Simulation summary

According to r2SCAN, BaNi₂P₃ (barium nickel phosphide) in #63 has a maximum ρλ over the transport axes of 100 ×10⁻¹⁶ Ω m².

According to r2SCAN, the Sc-Zr-Mn-Ni compound ScZrMnNi₃ in #160 has an elastic tensor component C11 of 259 GPa, an elastic tensor component C12 of 70.3 GPa, an elastic tensor component C13 of 86.5 GPa, an elastic tensor component C33 of 273 GPa, an elastic tensor component C44 of 59.4 GPa and an elastic tensor component C14 of 8.2 GPa.

At the r²SCAN+rVV10 level, Na₂Tl₃I₃Br₂ in #139 shows an n-type DOS effective mass of 1.4 m_e, a CB effective density of states at room temperature of 4e+19 cm^-3, a CB1–CB2 separation of 0.11 eV, a valence-band hole effective mass of 0.58 m_e, a hole DOS mass mdh of 1.6 m_e and a Nv at room temperature of 5.2e+19 cm^-3.

According to r2SCAN, the Ti-Ir-In compound Ti₄Ir₂In₅ in #10 has a g(EF) of 0.35 per eV per atom.

According to r2SCAN, the Rh-Ir-In compound Rh₅IrIn₆ in #10 has a formation enthalpy of -0.5 eV atom⁻¹.

At the r²SCAN+rVV10 level, MgGaTe₃ (magnesium gallium telluride) in #11 shows an optical reflectivity R at 450 nm of 26 %, an optical reflectivity R at 550 nm of 32 %, an optical reflectivity R at 633 nm of 41 % and an optical reflectivity R at 650 nm of 42 %.

According to r2SCAN, the Mg-Au-Zn compound MgAu₄Zn₂ in #139 has an average interband contribution to Im(ε) in the 800–2500 nm range of 42.

At the r2SCAN level, the Sr-La-Sn compound SrLaSn in #194 shows an imaginary dielectric function ε2 (interband only) at 3 eV of 12 and an imaginary dielectric function ε2 (interband only) at 5 eV of 6.6.